Simulation summary

When Si on In's site next to interstitial O in bixbyite In2O3 in Ia-3 (charge 0, spin 1/2, on the In site with 6 O at a mean 2.19 Å, about C1 symmetry, nucleus: O with 3 In at 2.07 to 2.25 Å and 1 O at 2.09 Å, part of the defect and with the most spin) is calculated with r²SCAN on HSE06 geometries (remark: this charge is never the stable one), the ¹⁷O NQCC is -7.60 MHz and the local spin population from Voronoi analysis is 0.649 electrons.

We ran transition-state theory on PBEsol with r²SCAN+rVV10's prefactor on a single Ir adatom at a close-packed step of W(110) (remark: the same calculation in r2SCAN+rVV10 missed its lab check on barriers) and found that its rate constant k(25 °C) per path for descent of the step by hopping is 3.3e-10 s⁻¹, its rate constant k(100 °C) per path for descent of the step by hopping is 7e-06 s⁻¹, its rate constant k(250 °C) per path for descent of the step by hopping is 0.59 s⁻¹ and its rate constant k(400 °C) per path for descent of the step by hopping is 320 s⁻¹.

We ran ωB97M(2)//PBE0-D3(BJ) on the gas-phase reaction PH2Me → PH + CH4 (remark: not checked against measurements) and found that its enthalpy change of the reaction at 298 K is 185.3 kJ/mol.

When the gas-phase dissociative ionization e⁻ + RuEt(CO)2 → Ru(CO)2 + C2H5⁺ + 2 e⁻ is calculated with CCSD(T)//ωB97X-D3(BJ) (remark: not checked against measurements), the 0 K thermochemical limit for the reaction is 10.58 eV.